compound; symmetry; system; functional; result
AgFeHf2O6; R3; -; PBE+U; largest local magnetic moment (spin contribution) 4.295 μB
SnWO5; I4mm, #107; pressurized to 10 GPa; vdW-DF-cx; computed direct gap Eg,dir 1.259 eV